Calculated properties

crystal	case	functional	remark	infrared intensity per cell for polarization perpendicular to the surface [km/mol]
Si(100)-(2×1), with one NH2 and one H on each dimer, and every NH2 on the same side of the row	band of the wag of NH2 bonded to Si (mixed with the Si-N stretch of NH2 bonded to Si; 4 modes per cell) at the reacting site before the step N-H* + MoO2Cl2 → N-MoO2Cl* + HCl, 1.2 nm² cell	r2SCAN+rVV10	not checked against measurements; this method's intensities are noisy on Si and Ge, and weak ones by twofold or more	180